{"formula": "C3 N6 Yb2", "sg": "R-3c, rhombohedral", "xc": "HSE06", "calculated least direct gap [eV]": 3.32}
{"formula": "Ag1 Al1 Ge1 Se4", "sg": "I-4, tetragonal", "xc": "r2SCANh", "calculated least direct gap [eV]": 2.59, "calculated band gap with spin-orbit coupling [eV]": 2.41, "density [g/cm³]": 4.89, "energy above competing phases [meV/atom]": 2, "lab value": "Ag1 Al1 Ge1 Se4 (phase not stated): optical gap 2.02 eV (298 K)"}
{"formula": "Al1 Bi1 Cd1 Te1", "sg": "R3m, rhombohedral", "xc": "HSE06+D3", "calculated least direct gap [eV]": 0.88, "density [g/cm³]": 6.22, "energy above competing phases [meV/atom]": 38}
{"formula": "Cu1 Ge1 P1 S1", "sg": "R3m, rhombohedral", "xc": "HSE06", "calculated least direct gap [eV]": 0.76, "calculated band gap with spin-orbit coupling [eV]": 0.63}